Calculated properties

With RPBE, we obtain for Cl diffusion along the Σ9 (221)[1-10] symmetric tilt grain boundary in fcc Rh (remark: the same calculation in r2SCAN missed its lab check) a Q ∥ [1-10] (incl. any defect formation) of 1.15 eV, a Q ∥ [11-4] (incl. any defect formation) of 1.72 eV, an activation energy in the easiest direction minus the bulk value of -1.45 eV and an activation energy of the triple product sδD_gb minus that of bulk diffusion (easiest direction) of -2.56 eV. Calculations on Al diffusion along the (10-12)[1-210] symmetric tilt grain boundary in hcp Ru with DFT (r2SCAN) (remark: this method missed its lab check) yield a Q ∥ [1-210] (incl. any defect formation) of 3.60 eV and a Q ∥ [10-1-1] (incl. any defect formation) of 4.00 eV.